| formula | system | functional | remark | log10 of the reaction rate per free site (s⁻¹) from the gas phase at 1 Torr and 100 °C | log10 of the reaction rate per free site (s⁻¹) from the gas phase at 1 Torr and 200 °C | log10 of the reaction rate per free site (s⁻¹) from the gas phase at 1 Torr and 300 °C | log10 of the reaction rate per free site (s⁻¹) from the gas phase at 1 Torr and 400 °C | log10(k_f/s⁻¹) at 100 °C starting from the adsorbed pre-reaction complex | log10(k_f/s⁻¹) at 200 °C starting from the adsorbed pre-reaction complex |
|---|---|---|---|---|---|---|---|---|---|
| (101)-oriented alpha-cristobalite SiO2 with a silanol number of 4.9 OH/nm2 (all single silanols) | reaction O-AlH2(NEtMe2)* + H2O → O-AlH(OH)(NEtMe2)* + H2 (co-reactant's ligand exchange; following O-H* + AlH3(NEtMe2) → O-AlH2(NEtMe2)* + H2; the grafted Al is bonded to one O of the surface), 1.63 nm² surface cell | transition-state theory on rev-vdW-DF2//r2SCAN+rVV10 | r2SCAN+rVV10 missed its lab check on barriers | 4.0 | 3.4 | 3.1 | 2.8 | 5.9 | 7.1 |